Simulation summary

We ran r2SCAN on Hf6Pt7Al16 in Fm-3m and found that its real part of the relative permittivity at 633 nm is 7.6 and its Im(ε) at 633 nm is 17.
We ran r2SCAN on PdAuZn₆ in C2/m, No. 12 and found that its real part of the relative permittivity at 633 nm is -17 and its Im(ε) at 633 nm is 22.